ZrTiSeS3 (Amm2) by MACE-MPA-0 (machine-learned potential) (remark: doubtful: the cell and its end members may not have kept one structure) => energy of mixing ΔE_mix (reference states: ZrTiS4 and ZrTiSe4, both in space group Cmmm) -8.733 meV per atom